{"formula": "NbTiMo4", "sg": "Cmmm", "xc": "optB88-vdW", "average DOS within approximately ±0.2 eV of the Fermi level [states/eV per atom]": 0.591}
{"formula": "rhombohedral B1 In1 P2", "sg": "R3m", "case": "uniaxially strained by +2.4% along [1-100]", "xc": "DFT-LDA", "average DOS within approximately ±0.2 eV of the Fermi level [states/eV per atom]": 0.055}
{"formula": "Sc2Ti4C3", "sg": "C2/m", "case": "on the lattice of Zr4Sc2C3", "xc": "HSE", "average DOS within approximately ±0.2 eV of the Fermi level [states/eV per atom]": 0.503}
{"formula": "Heusler MnCo2Sb", "sg": "Fm-3m", "xc": "revTPSS", "average DOS within approximately ±0.2 eV of the Fermi level [states/eV per atom]": 0.215, "avg. Fermi velocity vF [10⁵ m/s]": 7.475, "spin polarization P close to the Fermi level [%]": 98.17, "maximum local spin moment [μ_B]": 3.444}
{"formula": "tetragonal Mn1 N2 Sn1", "sg": "I-42d", "xc": "GGA-PBEsol", "remark": "not the ground state", "average DOS within approximately ±0.2 eV of the Fermi level [states/eV per atom]": 0.225, "spin polarization P close to the Fermi level [%]": 56.13, "maximum local spin moment [μ_B]": 3.909}
{"formula": "hexagonal La1 Pd1 Sn1", "sg": "P-62m", "xc": "LDA (VWN)", "average DOS within approximately ±0.2 eV of the Fermi level [states/eV per atom]": 0.311}
{"formula": "orthorhombic Si2 Zr1", "sg": "Cmcm", "xc": "MS-B86bl", "average DOS within approximately ±0.2 eV of the Fermi level [states/eV per atom]": 0.233}
{"formula": "tetragonal Ca1 Si3 Zn4", "sg": "P4/mmm", "xc": "optB88-vdW", "average DOS within approximately ±0.2 eV of the Fermi level [states/eV per atom]": 0.215}
{"formula": "ScHf2N2", "sg": "Immm", "xc": "r²SCAN", "average DOS within approximately ±0.2 eV of the Fermi level [states/eV per atom]": 0.460, "direction-averaged Drude plasma frequency [eV]": 4.394, "mean ρ0 × λ over crystal directions [10⁻¹⁶ Ω m²]": 13.43}
{"formula": "rhombohedral Ca1 Ga1 Ir1 Si1", "sg": "R3m", "xc": "r²SCAN", "average DOS within approximately ±0.2 eV of the Fermi level [states/eV per atom]": 0.469, "avg. Fermi velocity vF [10⁵ m/s]": 6.449, "direction-averaged Drude plasma frequency [eV]": 5.424, "intraband plasma frequency ωp (E ∥ ab) [eV]": 5.894, "Drude ħω_p (c-axis component) [eV]": 4.332, "mean ρ0 × λ over crystal directions [10⁻¹⁶ Ω m²]": 12.00}
{"formula": "trigonal Al1 La1 Si2", "sg": "P-3m1", "xc": "DFT-LDA", "average DOS within approximately ±0.2 eV of the Fermi level [states/eV per atom]": 0.324}
{"formula": "SnAgGe", "sg": "F-43m", "case": "on the lattice of SnPtGe", "xc": "r²SCAN+rVV10", "average DOS within approximately ±0.2 eV of the Fermi level [states/eV per atom]": 0.483}
{"formula": "hcp Zn", "sg": "P63/mmc", "case": "started as Cmcm", "xc": "HISS", "average DOS within approximately ±0.2 eV of the Fermi level [states/eV per atom]": 0.151, "avg. Fermi velocity vF [10⁵ m/s]": 16.88, "E − E_hcp [meV atom⁻¹]": 0.00}
{"formula": "tetragonal Au2 Ba1 Sn2", "sg": "I4/mmm", "xc": "optB88-vdW", "average DOS within approximately ±0.2 eV of the Fermi level [states/eV per atom]": 0.479}
{"formula": "AlB3As4", "sg": "R3m", "case": "at 10 GPa", "xc": "PBEsol+SOC", "average DOS within approximately ±0.2 eV of the Fermi level [states/eV per atom]": 0.093}
{"formula": "hexagonal Mo1 Rh6 Ta1", "sg": "P-6m2", "xc": "AM05", "average DOS within approximately ±0.2 eV of the Fermi level [states/eV per atom]": 0.713}
{"formula": "PdPtSn4", "sg": "P4/mmm", "xc": "r²SCAN", "average DOS within approximately ±0.2 eV of the Fermi level [states/eV per atom]": 0.339, "direction-averaged Drude plasma frequency [eV]": 5.937, "intraband plasma frequency ωp (E ∥ ab) [eV]": 5.838, "Drude ħω_p (c-axis component) [eV]": 6.129, "mean ρ0 × λ over crystal directions [10⁻¹⁶ Ω m²]": 14.26, "ρλ figure of merit for basal-plane transport [10⁻¹⁶ Ω m²]": 14.73}
{"formula": "orthorhombic Co1 Mo3", "sg": "Immm", "case": "uniaxially strained by +1% along [001]", "xc": "HISS", "average DOS within approximately ±0.2 eV of the Fermi level [states/eV per atom]": 0.482, "spin polarization P close to the Fermi level [%]": 0.32, "maximum local spin moment [μ_B]": 2.095}
{"formula": "Al3N2P", "sg": "P3m1", "xc": "rev-vdW-DF2", "average DOS within approximately ±0.2 eV of the Fermi level [states/eV per atom]": 0.103, "polycrystalline shear modulus in the Voigt-Reuss-Hill approximation [GPa]": 65.69, "Hill-averaged Young's modulus [GPa]": 167.5, "C11 [GPa]": 207.2, "C12 [GPa]": 61.99, "C13 [GPa]": 72.80}
{"formula": "rhombohedral ordered Ba0.2Sr0.8", "sg": "R-3m", "xc": "r²SCAN+SOC", "average DOS within approximately ±0.2 eV of the Fermi level [states/eV per atom]": 1.374}
{"formula": "Au3SbSe4", "sg": "P-43m", "xc": "SCAN", "average DOS within approximately ±0.2 eV of the Fermi level [states/eV per atom]": 0.646}
{"formula": "orthorhombic As2 Ba1 Cu1", "sg": "Cmcm", "case": "(001)-plane biaxial strain: -1.5%", "xc": "r²SCAN", "average DOS within approximately ±0.2 eV of the Fermi level [states/eV per atom]": 0.324, "total energy per atom referenced to zero strain [meV atom⁻¹]": 3.957, "average of the two in-plane principal stresses (tension taken as positive) [GPa]": -1.857}
{"formula": "Ti6Zn2C", "sg": "P4/mmm", "xc": "WC", "average DOS within approximately ±0.2 eV of the Fermi level [states/eV per atom]": 0.901}
{"formula": "rhombohedral Cr1 In1 O2", "sg": "R-3m", "xc": "optB88-vdW", "average DOS within approximately ±0.2 eV of the Fermi level [states/eV per atom]": 0.219, "avg. Fermi velocity vF [10⁵ m/s]": 2.074, "maximum local spin moment [μ_B]": 2.819}
{"formula": "rhombohedral ordered YTe0.5Se0.5", "sg": "R3m", "case": "uniaxially strained by -0.75% along [11-20]", "xc": "BEEF-vdW", "average DOS within approximately ±0.2 eV of the Fermi level [states/eV per atom]": 0.217, "total energy per atom referenced to zero strain [meV atom⁻¹]": 0.385, "σ (uniaxial, tension positive) [GPa]": -0.563}
{"formula": "trigonal C1 Ge1 Si6", "sg": "P3m1", "xc": "BEEF-vdW", "average DOS within approximately ±0.2 eV of the Fermi level [states/eV per atom]": 0.093}
{"formula": "CaAg2Si2", "sg": "I4/mmm", "xc": "PBEsol+SOC", "average DOS within approximately ±0.2 eV of the Fermi level [states/eV per atom]": 0.279}
{"formula": "cubic Au1 Cu4 In1", "sg": "F-43m", "xc": "GGA-PBEsol", "average DOS within approximately ±0.2 eV of the Fermi level [states/eV per atom]": 0.387}
{"formula": "tetragonal Hf1 Ni2 Si2", "sg": "I4/mmm", "xc": "LDA (VWN)", "average DOS within approximately ±0.2 eV of the Fermi level [states/eV per atom]": 0.524}
{"formula": "orthorhombic Ag1 Al3", "sg": "Pmmn", "xc": "GGA-PBEsol", "average DOS within approximately ±0.2 eV of the Fermi level [states/eV per atom]": 0.291}
{"formula": "Au3Li", "sg": "P4/mmm", "case": "on the lattice of Au3Zn", "xc": "DFT-LDA", "average DOS within approximately ±0.2 eV of the Fermi level [states/eV per atom]": 0.301}
{"formula": "hexagonal B1 Si1 Ta2", "sg": "P6_3/mmc", "xc": "DFT-LDA", "average DOS within approximately ±0.2 eV of the Fermi level [states/eV per atom]": 0.438}